DFT results

monoclinic zirconium oxide, substitutional Hg impurity at the Zr site, charge -1, spin 1/2, about C1 symmetry, nucleus: Zr with 7 O at 2.01 to 2.33 Å, 4.67 Å from the atom with the most spin / hybrid DFT (HSE06) (remark: this charge is never the stable one; the isotropic part is numerically unsure by about 3 MHz; the isotropic part lacks core polarization) / principal ⁹¹Zr hyperfine value (smallest in size): -13.0 MHz / principal ⁹¹Zr hyperfine value (middle in size): -13.6 MHz / principal ⁹¹Zr hyperfine value (largest in size): -21.8 MHz